formula & space group & system & functional & remark & result & experiment \\
\hline
Co$_5$Pt$_3$Ni$_2$ intermetallic & P2/m, no. 10 & - & LDA & doubtful & density of states within about 0.2 eV of the Fermi level 1.235 states/eV per atom; spin polarisation near the Fermi level -57.96 % & - \\
vanadium tin oxide (VSnO$_4$) & Cmmm, no. 65 & +3.6% shear strain between [100] and [001] & PBEsol & - & density of states within about 0.2 eV of the Fermi level 0.320 states/eV per atom; spin polarisation near the Fermi level 100 %; largest spin moment on one atom 1.001 μB; energy relative to the unstrained cell 6.122 meV/atom; shear stress 4.946 GPa & - \\
NbMoCSi & R3m, no. 160 & - & PBEsol & - & density of states within about 0.2 eV of the Fermi level 0.858 states/eV per atom; mean Fermi velocity 3.619 10⁵ m/s & - \\
Li$_2$MgSn intermetallic & P4/mmm, no. 123 & - & PBE & - & density of states within about 0.2 eV of the Fermi level 0.268 states/eV per atom; shear modulus (Hill average) 20.25 GPa; Young's modulus (Hill average) 50.29 GPa; elastic constant C11 74.43 GPa; elastic constant C12 -2.94 GPa; elastic constant C13 28.29 GPa & - \\
tantalum niobium carbide (TaNbC$_2$) & P$\bar{6}$m2, no. 187 & - & WC & - & density of states within about 0.2 eV of the Fermi level 0.447 states/eV per atom; mean Fermi velocity 5.935 10⁵ m/s & - \\
Co$_3$Fe intermetallic & Pm$\bar{3}$m, no. 221 & - & PBEsol & - & density of states within about 0.2 eV of the Fermi level 1.085 states/eV per atom; spin polarisation near the Fermi level -56.82 %; shear modulus (Hill average) 100.3 GPa; Young's modulus (Hill average) 262.1 GPa; elastic constant C11 301.1 GPa; elastic constant C12 188.2 GPa & - \\
SnIn$_2$GeO$_6$ & P$\bar{6}$m2, no. 187 & at 16 GPa & PBE & - & density of states within about 0.2 eV of the Fermi level 0.177 states/eV per atom & - \\
copper tin oxide (CuSnO$_2$) & P4/nmm, no. 129 & - & PBEsol & - & density of states within about 0.2 eV of the Fermi level 0.371 states/eV per atom & - \\
FeB-type titanium monosilicide & - & - & r2SCAN & - & density of states within about 0.2 eV of the Fermi level 0.275 states/eV per atom & - \\
FeCo$_2$Ni intermetallic & P4/mmm, no. 123 & - & MS2 & - & density of states within about 0.2 eV of the Fermi level 0.723 states/eV per atom; mean Fermi velocity 3.791 10⁵ m/s; spin polarisation near the Fermi level -58.76 %; largest spin moment on one atom 2.725 μB & - \\
Pd$_3$Fe intermetallic & C2/m, no. 12 & on the lattice of Ni3Fe & PBEsol & - & density of states within about 0.2 eV of the Fermi level 1.027 states/eV per atom; mean Fermi velocity 3.567 10⁵ m/s; spin polarisation near the Fermi level -1.72 %; largest spin moment on one atom 2.454 μB & unstrained Pd3Fe (ordered, Pm-3m): ordered moment = 3.1 μB (for Fe) \\
InGaSTe2 & - & sheet, on the lattice of InSbSTe2 & PBEsol & - & density of states within about 0.2 eV of the Fermi level 0.430 states/eV per atom & - \\
Y$_2$C$_2$IBr & - & two-dimensional structure & r2SCAN & - & density of states within about 0.2 eV of the Fermi level 0.303 states/eV per atom & - \\
1T-platinum(IV) selenide & - & - & LDA & doubtful & density of states within about 0.2 eV of the Fermi level 0.245 states/eV per atom; mean Fermi velocity 4.506 10⁵ m/s & - \\
Fe2PtNi2 & R-3m & on the lattice of Fe2CoNi2 & LDA & - & density of states within about 0.2 eV of the Fermi level 0.965 states/eV per atom; spin polarisation near the Fermi level -15.75 %; largest spin moment on one atom 2.391 μB & - \\
W3GeSi5 & Fmm2 & at 10 GPa & SCAN & doubtful & density of states within about 0.2 eV of the Fermi level 0.066 states/eV per atom & - \\
A15 Nb$_3$Rh & - & +1.6% biaxial strain in the (001) plane, other dimensions held & PBEsol & - & density of states within about 0.2 eV of the Fermi level 0.768 states/eV per atom; energy relative to the unstrained cell 12.02 meV/atom; mean in-plane stress, positive in tension 7.894 GPa & - \\
hafnium vanadium tungsten silicide (HfVW$_2$Si$_4$) & Pmm2, no. 25 & on the lattice of HfTiW2Si4 & r2SCAN & - & density of states within about 0.2 eV of the Fermi level 0.522 states/eV per atom & - \\
Nb$_3$Mo$_2$CN$_4$ & Amm2, no. 38 & - & PBE & - & density of states within about 0.2 eV of the Fermi level 0.214 states/eV per atom & - \\
TaMo$_3$ intermetallic & Pm$\bar{3}$n, no. 223 & - & PBE & - & density of states within about 0.2 eV of the Fermi level 0.763 states/eV per atom & - \\
cubic perovskite SrNbO$_3$ & Pm$\bar{3}$m, no. 221 & - & r2SCAN & doubtful & density of states within about 0.2 eV of the Fermi level 0.240 states/eV per atom & - \\
Ge2S3Se & P3m1 & - & vdW-DF-C09 & - & density of states within about 0.2 eV of the Fermi level 0.146 states/eV per atom & - \\
silver germanide (Ag$_5$Ge$_2$) & R$\bar{3}$m, no. 166 & - & SCAN & - & density of states within about 0.2 eV of the Fermi level 0.310 states/eV per atom & - \\
face-centered cubic lanthanum metal & - & - & r²SCAN+D3(BJ) & - & density of states within about 0.2 eV of the Fermi level 1.740 states/eV per atom; mean Fermi velocity 4.465 10⁵ m/s; Drude plasma energy (mean over directions) 5.727 eV; resistivity times mean free path, ρλ (mean over directions) 7.659 10⁻¹⁶ Ω m² & - \\
Zn3PBi & Pmm2 & +2.4% biaxial strain in the (001) plane & PBEsol & - & density of states within about 0.2 eV of the Fermi level 0.236 states/eV per atom; mean in-plane stress, positive in tension 1.242 GPa & - \\
EuAgAs & P63/mmc & - & PBEsol & doubtful & density of states within about 0.2 eV of the Fermi level 0.692 states/eV per atom; spin polarisation near the Fermi level 92.57 % & - \\
zirconium nitride (Zr$_2$N) & P4$_2$/mnm, no. 136 & - & r²SCAN+rVV10 & - & density of states within about 0.2 eV of the Fermi level 0.443 states/eV per atom & - \\
Ag$_3$Cu$_3$Sn$_2$ intermetallic & Pmm2, no. 25 & - & PBE & - & density of states within about 0.2 eV of the Fermi level 0.264 states/eV per atom & - \\
titanium vanadium oxide (TiVO$_4$) & - & two-dimensional structure, -0.75% uniaxial strain in its plane, at right angles to a shortest lattice vector & PBE & - & density of states within about 0.2 eV of the Fermi level 0.617 states/eV per atom; spin polarisation near the Fermi level 100 %; largest spin moment on one atom 0.962 μB; energy relative to the unstrained cell 0.770 meV/atom; uniaxial stress, positive in tension -0.931 N/m & - \\
fluorite-type platinum dialuminide & Fm$\bar{3}$m, no. 225 & +2% biaxial strain in the (001) plane, other dimensions held & r2SCAN & - & density of states within about 0.2 eV of the Fermi level 0.389 states/eV per atom; mean Fermi velocity 10.21 10⁵ m/s & - \\
hcp elemental magnesium & - & started as hcp & LDA & - & density of states within about 0.2 eV of the Fermi level 0.432 states/eV per atom & - \\
MoCu intermetallic & R$\bar{3}$m, no. 166 & on the lattice of NbCu & r2SCAN & - & density of states within about 0.2 eV of the Fermi level 0.766 states/eV per atom; mean Fermi velocity 5.605 10⁵ m/s & - \\